Simulation summary

transition-state theory on optB88-vdW//r2SCAN+rVV10 gives the reaction [C4H9O3P]H* + MoO2Cl2 → [C4H9O3P]MoO2Cl* + HCl at a full inhibitor layer of butylphosphonic acid (bound by BuPO3H2 + OH* → PC4H10O3* + H2O; 3.3 per nm²) on amorphous HfO₂ with 6.7 OH/nm² (1.19 nm² slab cell, gas phase at 10 Pa) (remark: not checked against measurements; an unconfirmed saddle; one patch of a glass that a learned potential made; with estimated vibrations) an Arrhenius activation energy of the reaction from the adsorbed state at 400 °C of 0.81 eV, a log10 of the surface reaction rate constant relative to the adsorbed state, k in s⁻¹, T = 400 °C of 7.2, a log kb (base 10, backward reaction, s⁻¹) at 400 °C of 9.7 and a log10 of the reaction probability at 400 °C of -5.4.
HISS predicts that N substituting for O, with extra H, close to the interface of amorphous Al₂O₃ with bixbyite-type In₂O₃(001) (distance to interface 1: 0.1 Å, bixbyite In₂O₃ side) (remark: one site in one model; a metastable level in HSE06; the passivant doesn't stay bonded at the defect; includes a wider rearrangement of the stack; the same calculation in HSE06 missed its lab check) has an EV-referenced ε(+4/+3) of bixbyite In₂O₃ of 1.72 eV, an EV-referenced ε(+3/+2) of bixbyite In₂O₃ of 1.92 eV and an EV-referenced ε(+2/+1) of bixbyite In₂O₃ of 1.70 eV.
r2SCAN on HSE06 geometries gives a complex of C substituting for Si and a H interstitial defect (C_{Si}–Hᵢ) in β-silicon nitride (P6₃/m) (charge 0, spin 1/2, about Cs symmetry, nucleus: Si with 4 N at 1.72 to 1.80 Å, 2.93 Å from the atom with the most spin, mean of 2 alike) (remark: this charge is never the stable one) an atomic spin population (Voronoi partitioning) of 0.024 electrons.
r2SCAN ΔSCF on r2SCAN+rVV10 geometries predicts that a Ta atom (in C10H31N5Ta; bonded to 5 N, and to O of the surface) of reacted Ta(NMe2)5 (turned into C10H31N5Ta (with H from the slab, on Ga and O)) on amorphous InGaZnO₄ with 6.9 OH groups/nm² (areal coverage of 0.86 per square nanometer) (remark: not checked against measurements; one small patch, and a learned potential made the glass; the surface is metastable, as it has a lower form; other products may be lower; less sure for a transition metal in a compound) has a core-level Ta 4f7/2 binding-energy shift (relative to Ta bonded to 5 N in gaseous Ta(NMe2)5) of 0.66 eV, an initial-state part of the Ta 4f7/2 shift (relative to Ta bonded to 5 N in gaseous Ta(NMe2)5) of 1.55 eV and a final-state (screening) part of the Ta 4f7/2 shift (relative to Ta bonded to 5 N in gaseous Ta(NMe2)5) of -0.89 eV.